With r²SCAN, we obtain for Cu(Sn)× in CuPdSn in I4/mmm, #139 (cell size N_atoms = 30) a DOS near E_F (about ±0.4 eV) of 0.386 states/eV per atom.